{"compound": "InGaZnO4 in a low-density amorphous state at 4.75 g/cm³", "system": "O atom (of a hydroxyl; neighbours In at 2.23 Å (which has 5 O), In at 2.26 Å (5 O), Zn at 2.37 Å (4 O); H at 0.966 Å; 0.97 Å from the defect) at interstitial H (charge +1; as a hydroxyl; nearest metals In at 2.7 Å, In at 2.8 Å, Zn at 2.9 Å, In at 3.2 Å and In at 3.6 Å)", "method": "LAK ΔSCF on r²SCAN geometries", "remark": "a learned potential made the glass; includes a lasting rearrangement of the glass; without the cell's charged background, about 0.2 eV higher per unit of positive charge", "O 1s BE shift vs. mean O BE of the defect-free film [eV]": 2.06}